{"formula": "Fe3PtNi4", "sg": "R-3m", "case": "neutral Ni-on-Fe antisite, 32-atom cell, from the pure elements", "xc": "SevenNet-0 (machine-learned potential)", "ΔE_f [eV]": 0.20}
{"formula": "Ge₅S₂Se₂Te", "sg": "Cm, monoclinic", "case": "V_Ge⁰ (site 5 of 5), 30-atom host supercell, chemical potentials taken from the elemental phases", "xc": "PET-MAD-S 1.6 (machine-learned potential)", "remark": "doubtful: it relaxed to a cell whose proportions differ from the given one's by over 8%", "ΔE_f [eV]": -0.24}
{"formula": "HfSnS₂Te₂", "sg": "P3m1, trigonal", "case": "V_S⁰ (next to 3 Hf), 24-atom host supercell, chemical potentials taken from the elemental phases", "xc": "LDA", "remark": "doubtful: it includes the strain energy of another functional's geometry", "ΔE_f [eV]": 4.51}
{"formula": "InSbTe₂", "sg": "P4/mmm, tetragonal", "case": "Sb_In⁰, 32-atom host supercell, chemical potentials taken from the elemental phases", "xc": "HSE06", "remark": "doubtful: it includes the strain energy of another functional's geometry", "ΔE_f [eV]": 0.92}
{"formula": "BaPbCl4", "sg": "P4/mmm", "case": "neutral Ba-on-Pb antisite, 24-atom cell, from the pure elements", "xc": "HSE06", "remark": "doubtful: it includes the strain energy of another functional's geometry", "ΔE_f [eV]": -4.67}
{"formula": "Cd5ZnSTe5", "sg": "Pmm2", "case": "neutral Cd vacancy (site 3 of 5), 24-atom cell, from the pure elements", "xc": "r²SCAN", "ΔE_f [eV]": 2.75}
{"formula": "Ta₄CN", "sg": "C2/m, monoclinic", "case": "Hᵢ⁰, 36-atom host supercell, chemical potentials taken from the elemental phases", "xc": "SG4", "remark": "doubtful: it includes the strain energy of another functional's geometry", "ΔE_f [eV]": -0.01}
{"formula": "MnFeAl₂", "sg": "Fm-3m, cubic", "case": "V_Al⁰, 32-atom host supercell, chemical potentials taken from the elemental phases", "xc": "HSE06", "remark": "doubtful: it includes the strain energy of another functional's geometry", "ΔE_f [eV]": -0.08}
{"formula": "Nb₇Rh", "sg": "R-3m, rhombohedral", "case": "V_Nb⁰ (site 2 of 3), in the rhodium-rich limit, using a cell of 32 atoms", "xc": "r²SCAN", "ΔE_f [eV]": 2.45}
{"formula": "Ga₂Te₂BrI", "sg": "Cm, monoclinic", "case": "Te_I⁰, 36-atom host supercell, chemical potentials taken from the elemental phases", "xc": "r2SCAN+D3(BJ)", "ΔE_f [eV]": 1.74}
{"formula": "GaAl₃As₃Sb", "sg": "Pmm2, orthorhombic", "case": "Fᵢ⁰, 32-atom host supercell, chemical potentials taken from the elemental phases", "xc": "r²SCAN", "ΔE_f [eV]": -3.04}
{"formula": "Hf₄NbN₄", "sg": "I4/m, tetragonal", "case": "V_Hf⁰, 36-atom host supercell, chemical potentials taken from the elemental phases", "xc": "r²SCAN", "ΔE_f [eV]": 3.15}